Computed values

| Formula | Symmetry | Case | Theory | Remark | Result |
|---|---|---|---|---|---|
| Sr₂CuZnO₄ | P4/mmm | biaxially strained by +1% in the (001) plane | DFT (r2SCAN) | - | lowest q = 0 optical phonon frequency ν_opt (minus sign if imaginary) 54.48 cm⁻¹ |
| InGa3As3N | Pm | +3.6% uniaxial strain along [001] | DFT (PBEsol) | - | lowest q = 0 optical phonon frequency ν_opt (minus sign if imaginary) 52.27 cm⁻¹ |
| PdAg₂ | P3̄m1 | - | SevenNet-0 (machine-learned potential) | - | lowest q = 0 optical phonon frequency ν_opt (minus sign if imaginary) 53.15 cm⁻¹ |
| In₂AlGaPAs₃ | Cm | - | SevenNet-0+D3(BJ) (machine-learned potential) | - | lowest q = 0 optical phonon frequency ν_opt (minus sign if imaginary) 71.81 cm⁻¹ |
| B3GaN4 | P3m1 | - | GFN1-xTB (tight binding) | - | lowest q = 0 optical phonon frequency ν_opt (minus sign if imaginary) 152.1 cm⁻¹ |
| Zr₂BiSb | R3m | ε = -2.25% along [0001], all other strain components zero | PET-MAD-S 1.6 (machine-learned potential) | - | lowest q = 0 optical phonon frequency ν_opt (minus sign if imaginary) 112.7 cm⁻¹ |
| CuSiO₃ | Pmma | biaxially strained by -1% in the (001) plane | r2SCAN+D3(BJ) | not the ground state | lowest q = 0 optical phonon frequency ν_opt (minus sign if imaginary) 46.87 cm⁻¹ |
| MnFe₂ | Cmcm | biaxially strained by -1.2% in the (100) plane | MEAM (force field) | - | lowest q = 0 optical phonon frequency ν_opt (minus sign if imaginary) 89.70 cm⁻¹ |
| MgI2 | R-3m | - | rev-vdW-DF2 | - | lowest q = 0 optical phonon frequency ν_opt (minus sign if imaginary) 63.11 cm⁻¹; average κ_L at room temperature 2.612 W/m·K; lattice thermal conductivity perpendicular to the c axis at room temperature 3.598 W/m·K; direction-averaged lattice contribution to the thermal conductivity at room temperature with every element isotopically pure 2.615 W/m·K |
| 3R-NbSe₂ | - | - | HSE06+D3(BJ) | - | lowest q = 0 optical phonon frequency ν_opt (minus sign if imaginary) 145.7 cm⁻¹ |
| BaSr2CaSe4 | P2/m | - | hybrid DFT (HSE06) | - | lowest q = 0 optical phonon frequency ν_opt (minus sign if imaginary) 64.71 cm⁻¹ |
| Li2MgCdBiSb | Pmm2 | +5.4% shear strain between [001] and [100] | PET-MAD-S 1.6 (machine-learned potential) | - | lowest q = 0 optical phonon frequency ν_opt (minus sign if imaginary) 54.08 cm⁻¹ |
| Rb₃MoO₃F₃ | R3 | - | DFT (r2SCAN) | - | lowest q = 0 optical phonon frequency ν_opt (minus sign if imaginary) 59.65 cm⁻¹ |
| LiNbO3-type ZnTiO₃ | - | biaxially strained by +3% in the (0001) plane | DFT (r2SCAN) | - | lowest q = 0 optical phonon frequency ν_opt (minus sign if imaginary) 114.8 cm⁻¹; relative permittivity ε_r (electronic contribution, averaged over directions) 5.574; static refractive index n(0) averaged over directions 2.361; birefringence Δn (n_e − n_o) -0.218 |
| BeMg₂ZnSeTe₃ | Amm2 | - | DFT (PBEsol) | - | lowest q = 0 optical phonon frequency ν_opt (minus sign if imaginary) 44.46 cm⁻¹ |
| CdHg4Se5 | Imm2 | - | Stillinger-Weber (force field) | - | lowest q = 0 optical phonon frequency ν_opt (minus sign if imaginary) 41.01 cm⁻¹ |
| TaNi₂Al | Fm3̄m | biaxially strained by +1% in the (001) plane | hybrid DFT (HSE06) | - | lowest q = 0 optical phonon frequency ν_opt (minus sign if imaginary) 129.3 cm⁻¹ |
| MgBeGeSiAs₄ | I4̄ | with the lattice vectors of MnBeGeSiAs₄ | DFT (PBEsol) | - | lowest q = 0 optical phonon frequency ν_opt (minus sign if imaginary) 74.30 cm⁻¹ |
| O1-NiO2 | P-3m1 | +1.2% shear strain between [1-100] and [0001] | rVV10 | doubtful: it relaxed to a cell whose proportions differ from the given one's by over 8% | lowest q = 0 optical phonon frequency ν_opt (minus sign if imaginary) 471.8 cm⁻¹ |
| AlB₃SbAs₃ | Pm | - | DFT (PBEsol) | - | lowest q = 0 optical phonon frequency ν_opt (minus sign if imaginary) 71.07 cm⁻¹ |
| MgSnCl₆ | R3̄ | - | PET-MAD-S 1.6 (machine-learned potential) | - | lowest q = 0 optical phonon frequency ν_opt (minus sign if imaginary) 97.93 cm⁻¹ |
| MgSnPbTe₃ | Imm2 | - | DFT (r2SCAN) | - | lowest q = 0 optical phonon frequency ν_opt (minus sign if imaginary) -35.83 cm⁻¹ |
| ordered SrAs₀.₂₅P₂.₇₅ | P1 | with the lattice vectors of Ba₄AsP₁₁ | DFT (r2SCAN) | - | lowest q = 0 optical phonon frequency ν_opt (minus sign if imaginary) 46.90 cm⁻¹ |
| BaSrS₂O₈ | R3̄ | - | hybrid DFT (HSE06) | - | lowest q = 0 optical phonon frequency ν_opt (minus sign if imaginary) 58.39 cm⁻¹ |